compound; symmetry; case; theory; result; experiment
monoclinic Ca2IrInO6; C2/m; -; DFT (LDA); theoretical bandgap energy 0.00 eV; -
monoclinic Cu2SiS3; Cc; -; DFT (r2SCAN); "cell parameter a 6.305 Å; unit-cell parameter b 11.10 Å; c 6.286 Å; theoretical density 3.997 g/cc; nearest-neighbor distance averaged over all atoms 2.174 Å; cell angle beta (conventional cell) 108.3 °"; a = 5.29, c = 10.156 Å (low-temperature form, 298 K, on the paper's own axes), density = 3.63 g/cm³ (low-temperature)
Y3Ni3Zn2N2; R-3m; -; DFT (PBEsol); E_form -0.44 eV per atom; -
LiTmSe2; R-3m; -; SevenNet-l3i5 (machine-learned potential); "Voigt–Reuss–Hill shear modulus 19.58 GPa; E_Hill 50.43 GPa; second-order elastic constant C11 85.03 GPa; second-order elastic constant C12 27.66 GPa; second-order elastic constant C13 19.75 GPa; second-order elastic constant C33 59.26 GPa"; -
monoclinic CoPt4Ni3Si4; Pm; +1.5% biaxial strain in the (001) plane; SevenNet-0 (machine-learned potential); "energy difference ΔE with respect to the unstrained lattice 3.364 meV per atom; avg. in-plane stress (+ = tension) 2.837 GPa"; -
tetragonal Ta2Ru5Co; P4/mmm; +3% biaxial strain in the (100) plane; BEEF-vdW; theoretical bandgap energy 0.00 eV; -
orthorhombic ScAgHfS4; Imma; -1% uniaxial strain along [010]; hybrid DFT (HSE06); V/N 21.9 A^3/atom; -
monoclinic CuSO4 (copper sulfate); C2/c; -; mBEEF; largest local magnetic moment (spin contribution) 0.720 μB; CuSO4 (CuSO4 type, Pnma): ordered moment = 0.8 μB (for Cu, neutron diffraction)